DFT results

GGA-PBEsol predicts that B diffusion in bulk Rh (remark: the same calculation in r2SCAN missed its lab check) has a relative stability of substitutional B (energy above the lowest-energy B state there) of 1.35 eV and a relative energy of interstitial B, referenced to the most stable B state there of 0.00 eV.
r²SCAN predicts that B diffusion along the Rh(111)/Ti-terminated TiN(111) coincidence interface (coincidence-site match of 16:13 surface cells, θ = 13.9°, TiN strain -0.4%, -0.4%) (remark: this method missed its lab check; an idealized interface) has a relative stability of substitutional B (energy above the lowest-energy B state there) of 1.08 eV and a relative energy of interstitial B, referenced to the most stable B state there of 0.00 eV.